Crystal  Symmetry  Case  Theory  Remark  Result  experiment
TaMoTe4  -  sheet  PBE  -  avg. NN distance r_NN 2.755 Å; thickness excluding van der Waals radii 3.783 Å; unit-cell edge length a 3.604 Å; b-axis lattice constant 6.240 Å; average distance from the Ta site to its 6 nearest neighbors 2.797 Å  -
CaBaSn2O6  P4/mmm  lattice parameters set to CaBaTi2O6 values  PBE  -  avg. NN distance r_NN 2.130 Å; average distance from the Sn site to its 6 nearest neighbors 1.981 Å  -
hexagonal diamond silicon  -  +3.6% biaxial (0001) strain at constant perpendicular cell length  PBEsol  -  avg. NN distance r_NN 2.394 Å; shortest Si–X distance (X in the first shell) 2.394 Å; distance from Si to its farthest first-shell neighbor 2.414 Å  -
Zn2PCl  -  sheet, on the lattice of Zn2PBr  PBEsol  -  avg. NN distance r_NN 2.333 Å; thickness excluding van der Waals radii 3.452 Å; average distance from the Cl site to its 3 nearest neighbors 2.545 Å  -
Ga3AsSb2  I-4m2  +3% biaxial (001) strain at constant perpendicular cell length  PBEsol  -  avg. NN distance r_NN 2.619 Å; shortest Ga–X distance (X in the first shell) 2.564 Å; distance from Ga to its farthest first-shell neighbor 2.673 Å  -
In2GaAlAs4  P-42m  lattice parameters set to In2GaAlSb4 values  PBE  -  avg. NN distance r_NN 2.743 Å; average distance from the As site to its 4 nearest neighbors 2.786 Å  -
MgV2O4  Imma  +3% shear strain between [100] and [001]  PBE  -  avg. NN distance r_NN 1.940 Å; shortest V–X distance (X in the first shell) 1.876 Å; distance from V to its farthest first-shell neighbor 2.061 Å  -
alpha-tungstic oxide  P4/nmm  +3% [110] uniaxial strain, lateral dimensions fixed  PBEsol  -  avg. NN distance r_NN 1.853 Å; shortest W–X distance (X in the first shell) 1.779 Å; distance from W to its farthest first-shell neighbor 2.134 Å  -
niobium arsenide  I41md  lattice parameters set to NbP values  LDA  -  avg. NN distance r_NN 2.509 Å; average distance from the As site to its 6 nearest neighbors 2.510 Å  -
BaH2GeO4  I-42d  on the lattice of SrH2GeO4  r2SCAN  -  avg. NN distance r_NN 1.436 Å; average distance from the Ba site to its 8 nearest neighbors 2.666 Å  -
ordered Ge0.75Si1.25C  Pm  +2.4% biaxial (100) strain at constant perpendicular cell length  r2SCAN  -  avg. NN distance r_NN 1.965 Å; shortest Si–X distance (X in the first shell) 1.856 Å; distance from Si to its farthest first-shell neighbor 2.504 Å  -
C15 NbCo2  -  +2% biaxial (001) strain at constant perpendicular cell length  PBE  -  avg. NN distance r_NN 2.531 Å; shortest Nb–X distance (X in the first shell) 2.795 Å; distance from Nb to its farthest first-shell neighbor 2.948 Å  -
magnesium antimonide  P-3m1  lattice parameters set to Mg3Bi2 values  PBE  -  avg. NN distance r_NN 2.966 Å; average distance from the Sb site to its 7 nearest neighbors 3.049 Å  -
YInSc2Al2N6  C2  +1.6% [010] uniaxial strain, lateral dimensions fixed  PBE  -  avg. NN distance r_NN 2.150 Å; shortest In–X distance (X in the first shell) 2.259 Å; distance from In to its farthest first-shell neighbor 2.419 Å  -
Pt3Au5  P4mm  lattice parameters set to Ni3Au5 values  PBE  -  avg. NN distance r_NN 2.721 Å; average first-shell bond length around the Pt site 2.818 Å  -
Hf2GeTiO8  P-42m  lattice parameters set to Hf2ZrTiO8 values  PBE  -  avg. NN distance r_NN 1.933 Å; average distance from the Ge site to its 8 nearest neighbors 2.237 Å  -
GdZnPO  R-3m  +1% [1-100] uniaxial strain, lateral dimensions fixed  PBEsol  -  avg. NN distance r_NN 2.321 Å; shortest P–X distance (X in the first shell) 2.370 Å; distance from P to its farthest first-shell neighbor 2.524 Å  -
Pb3STe2  I4/mmm  lattice parameters set to Sn3STe2 values  r2SCAN  -  avg. NN distance r_NN 3.002 Å; average distance from the Pb site to its 6 nearest neighbors 3.107 Å  -
FeNiO2  C2/m  +2% biaxial (100) strain at constant perpendicular cell length  PBE  -  avg. NN distance r_NN 2.107 Å; shortest O–X distance (X in the first shell) 2.098 Å; distance from O to its farthest first-shell neighbor 2.188 Å  -
rock-salt PbSe  Fm-3m  +1.6% uniaxial strain along [110], other dimensions held  PBEsol  -  avg. NN distance r_NN 3.052 Å; shortest Se–X distance (X in the first shell) 3.052 Å; distance from Se to its farthest first-shell neighbor 3.076 Å  -
CaSO4  F-43m  +2% uniaxial strain along [111], other dimensions held  PBE  -  avg. NN distance r_NN 1.610 Å; shortest O–X distance (X in the first shell) 1.486 Å; distance from O to its farthest first-shell neighbor 1.487 Å  -
ordered Sn1.25Si0.75C  Pm  lattice parameters set to Ge5Si3C4 values  PBE  -  avg. NN distance r_NN 1.934 Å; average first-shell bond length around the Sn site 2.145 Å  -
Ga2PAs  R3m  on the lattice of In2PAs  PBE  -  avg. NN distance r_NN 2.595 Å; average distance from the Ga site to its 4 nearest neighbors 2.630 Å  -
tetragonal barium peroxide  I4/mmm  -  r2SCAN  doubtful  avg. NN distance r_NN 1.883 Å; c lattice constant 6.858 Å; average distance from the Ba site to its 10 nearest neighbors 2.773 Å  a = 3.816, c = 6.851 Å (C11, tetragonal)
ordered Ga0.5Al0.5N  R3m  lattice parameters set to InAlN2 values  PBE  -  avg. NN distance r_NN 2.029 Å; average distance from the Ga site to its 4 nearest neighbors 2.076 Å  -
Fe4PtNi2  R-3m  on the lattice of Fe4CoNi2  PBE  -  avg. NN distance r_NN 2.358 Å; average distance from the Pt site to its 8 nearest neighbors 2.518 Å  -
gallium antimonide  -  lattice parameters set to InSb values  PBEsol  -  avg. NN distance r_NN 2.824 Å; average distance from the Ga site to its 4 nearest neighbors 2.824 Å  -
TaS2  -  sheet, -0.75% biaxial strain in its plane  PBEsol  -  avg. NN distance r_NN 2.454 Å; thickness excluding van der Waals radii 3.133 Å; shortest S–X distance (X in the first shell) 2.454 Å; distance from S to its farthest first-shell neighbor 2.454 Å  -
NbW3Si8  Cmmm  +2% [010] uniaxial strain, lateral dimensions fixed  PBEsol  -  avg. NN distance r_NN 2.628 Å; shortest Si–X distance (X in the first shell) 2.614 Å; distance from Si to its farthest first-shell neighbor 2.694 Å  -
ZnLa2O4  I4/mmm  +1.12% [110]/[001] shear strain  PBEsol  -  avg. NN distance r_NN 2.134 Å; shortest La–X distance (X in the first shell) 2.275 Å; distance from La to its farthest first-shell neighbor 2.275 Å  -
Ti3Co3Ge2Si  P-6  +2% biaxial strain in the (0001) plane, other dimensions held  PBEsol  -  avg. NN distance r_NN 2.429 Å; shortest Si–X distance (X in the first shell) 2.327 Å; distance from Si to its farthest first-shell neighbor 2.582 Å  -
PbSiCSn  P3m1  on the lattice of GeSiCSn  LDA  -  avg. NN distance r_NN 2.200 Å; average first-shell bond length around the Pb site 2.675 Å  -